Simulation summary

* monoclinic HfO2 in P21/c, Y on Hf's site next to Zr on Hf's site, charge +1, spin 1, about C1 symmetry, nucleus: Zr with 7 O at 2.00 to 2.27 Å, part of the defect, 3.65 Å from the atom with the most spin: r2SCAN on HSE06 geometries integrated spin magnetization in the atom's Voronoi volume -0.002 electrons
* HfAl₃ in I4/mmm, freestanding 0.66-nm-thick (001)-oriented thin film, D022 structure, 3 atomic layers, both faces Al-terminated, 300 K, current along [110]: RPBE on rescaled r2SCAN geometries (remark: not checked against measurements) Sharvin conductance per width G_Sh/W at a Fermi-level offset of -0.2 eV 3.72 G₀/nm, Sharvin conductance per width G_Sh/W at a Fermi-level offset of -0.1 eV 3.89 G₀/nm, Sharvin conductance per width G_Sh/W at a Fermi-level offset of +0.1 eV 6.05 G₀/nm, Sharvin conductance per width G_Sh/W at a Fermi-level offset of +0.2 eV 6.26 G₀/nm
* hexagonal La₂O₃, F_O-V_O, charge -3, spin 1, on the O site with 6 La at a mean 2.73 Å and the O site with 4 La at a mean 2.39 Å, about C1 symmetry, nucleus: La with 5 O at 2.35 to 3.01 Å and 1 F at 2.91 Å, with the most spin: hybrid DFT (HSE06) (remark: hardly checked against measurements for such a metal; the ground state is unsure; the orbital term is left out, and may be large; the isotropic part lacks core polarization) isotropic part of the ¹³⁹La hyperfine tensor 60.2 MHz, ¹³⁹La dipolar hyperfine term A_dip (A∥ = A_iso + 2A_dip) -3.88 MHz
* hydroxylated anatase TiO₂(001) with 4.7 terminal OH/nm², reaction O-Ti(OtBu)3* + H2O → O-Ti(OH)(OtBu)2* + tBuOH (co-reactant's ligand exchange; following O-H* + Ti(OtBu)4 → O-Ti(OtBu)3* + tBuOH; the grafted Ti is bonded to one O and one OH of the surface), 1.28 nm² cell: transition-state theory on RPBE//r2SCAN+rVV10 (remark: r2SCAN+rVV10 missed its lab check on barriers; the products lie above the transition state) log10(rate/s⁻¹) per free site from the gas at 1 Torr, 100 °C -2.6, log10(rate/s⁻¹) per free site from the gas at 1 Torr, 200 °C -1.7, log10(rate/s⁻¹) per free site from the gas at 1 Torr, 300 °C -1.1, log10(rate/s⁻¹) per free site from the gas at 1 Torr, 400 °C -0.7, log10(k/s⁻¹) from the adsorbed state at 100 °C 3.2, log10(k/s⁻¹) from the adsorbed state at 200 °C 5.2
* polar orthorhombic (Pca21) Hf0.5Zr0.5O2 with La on 3.12% of the cation sites and F on 1.56% of the anion sites, stress-free, one quasi-random Zr16Hf15LaO63F cell, lowest unconstrained path found for polarization reversal in 32 formula units: HSE06 on r2SCAN+rVV10 geometries (remark: not checked against measurements) ferroelectric switching energy barrier 57.0 meV per formula unit
* Ru at the coincidence interface between Ir(111) and bilayer graphene, substituting on the most open Ir site, one solute atom per 0.83 nm², matched at 13:16 surface cells, rotated by 13.9°, graphene strained by -0.5% and -0.5%: r2SCAN+rVV10 (remark: not checked against measurements; an idealized interface, with no sites tried inside the graphene) energy of the segregated solute minus that of the solute on a substitutional site in bulk Ir 0.28 eV
* clean amorphous Al₂O₃ surface, Cl atom (bonded to Si, and to Al of the surface) of intact adsorbed SiH2Cl2, coverage 0.90 per nm²: r2SCAN+rVV10 (remark: one small patch, and a learned potential made the glass; at best metastable, as a reacted form is lower) length of the Cl–Si bond 2.11 angstrom, r(Cl_ads–Al_surf) 2.48 angstrom, vertical position with respect to the top non-H surface atom prior to adsorption 1.8 angstrom
* (Ge, Sn) co-doped monoclinic ZrO₂ (P21/c) with 6.25% Ge and 6.25% Sn on the cation sites, stress-free, one quasi-random Zr28Ge2Sn2O64 cell: r2SCAN+rVV10 (remark: not checked against measurements) mean electronic dielectric constant 4.80
* Co(Me-amd)2 adsorbed on Si-terminated CoSi2(111) precovered with 8.1 H per nm², 1.49 nm² cell, Me-amd: N,N'-dimethylacetamidinate: rev-vdW-DF2 (remark: it may split as it lands; the layer has a lower arrangement that the search missed) smallest bond length between Co of the adsorbate and Si of the surface 2.13 angstrom, shortest Co-Co bond length at the adsorbate/surface interface 2.58 angstrom, smallest bond length between N of the adsorbate and Si of the surface 1.85 angstrom, max. C-N bond length (adsorbate) 1.46 angstrom, intramolecular C–C bond length of the adsorbed species 1.50 angstrom, max. Co-N bond length (adsorbate) 1.98 angstrom
* abstraction SnCl₄(g) + SiCl₃(g) → SnCl₃(g) + SiCl₄(g): transition-state theory with Eckart tunneling on CCSD(T)//ωB97X-D3(BJ) (remark: this method's rates of abstraction were about tenfold off measurements; its basis overbinds saddles with such heavy atoms, so the barrier is probably too low) log10 of the bimolecular rate constant in cm³/(molecule·s) at 100 °C (high-pressure limit) -16.1, log10 of the bimolecular rate constant in cm³/(molecule·s) at 200 °C (high-pressure limit) -15.6, log10 of the bimolecular rate constant in cm³/(molecule·s) at 300 °C (high-pressure limit) -15.3, log10 of the bimolecular rate constant in cm³/(molecule·s) at 400 °C (high-pressure limit) -15.1
* the reaction Ni(EtCp)2(g) + SiCl4(g) + H2(g) → NiSi(s) + 2 cyclo[C(CHCH3)CHCHCHCH](g) + 4 HCl(g): RPBE//rev-vdW-DF2 (remark: this method missed its lab check, putting depositions too far uphill) electronic energy of reaction 2.87 eV, reaction Gibbs energy at 200 °C with all gaseous species at partial pressures of 1 bar 0.39 eV, reaction Gibbs energy at 300 °C with all gaseous species at partial pressures of 1 bar -0.06 eV, reaction Gibbs energy at 400 °C with all gaseous species at partial pressures of 1 bar -0.52 eV
* P substituting for Cu at the metastable form of the coincidence interface of Al-terminated θ-CuAl2(001) with N-terminated WC-type TaN(0001), one solute atom per 1.08 nm², matched at 3:15 surface cells, rotated by 15°, TaN strained by 0.1% and -3.7%: RPBE (remark: the same calculation in r2SCAN missed its lab check; an idealized interface, with no sites tried inside the TaN; the clean interface may be only metastable; a lower structure may exist; the fracture surfaces are metastable; a lower, rearranged form isn't counted; may depend strongly on the coverage; the conductor would break within itself first) change in Griffith work of interfacial separation per solute atom (Rice-Wang, negative if embrittling), solute on the CuAl₂ fracture surface -0.52 eV
* amorphous multicomponent oxide with In, Ga and Zn cations in a mole ratio of 1:4:1, H atom (neighbours Ga at 1.59 Å (which has 4 O); nearest O at 2.52 and 2.62 Å) at an O vacancy holding one H (charge +1; as H on metal; the missing O was bonded to 1 In and 2 Ga; nearest metals Ga at 2.0 Å, In at 2.1 Å, Ga at 2.2 Å, Ga at 3.1 Å and In at 3.6 Å): HSE06 on r2SCAN geometries (remark: such values missed their lab check, which had only other elements; a learned potential made the glass) ²H quadrupole coupling C_Q (eQV_zz/h) 0.072 MHz, electric-field-gradient (EFG) asymmetry η 0.08
* amorphous Ga-Zn oxide (Ga:Zn = 1:1), O atom (bonded to 3 Ga; 3.57 Å from the defect) at interstitial H (charge -1; as a hydroxyl; nearest metals Zn at 2.4 Å, Zn at 2.5 Å, Ga at 2.6 Å, Zn at 2.7 Å and Ga at 2.9 Å): LAK on r2SCAN geometries (remark: such values missed their lab check; a learned potential made the glass; metals trap two of the electrons) ¹⁷O quadrupolar coupling constant C_Q 5.30 MHz
* a-InGaZnO₄ (6.9 OH/nm²), C atom (in C5H8InO3; bonded to O and 2 C; one of 2 alike) of the adsorbed product of the step O-In(acac)2* + H2O → O-In(OH)(acac)* + Hacac (earlier: In(acac)3 binds at O-H and loses acac as Hacac), coverage 0.86 per nm²: HSE06 ΔSCF on r2SCAN+rVV10 geometries (remark: not checked against measurements; one small patch, and a learned potential made the glass; the surface is metastable, as it has a lower form; the product may have lower forms) core-level C 1s binding-energy shift (relative to C bonded to O and 2 C in gaseous In(acac)3) -0.60 eV
* RhSi in Pnma, Hf_Rh center, rich limits set by the pure elements or spontaneous vacancies, ignoring other compounds: RPBE on r2SCAN geometries (remark: not checked against measurements; may not be converged with the cell's size) solution energy of Hf under Rh-rich conditions, relative to bulk Hf 1.46 eV, solution energy of Hf under Si-rich conditions, relative to bulk Hf -0.12 eV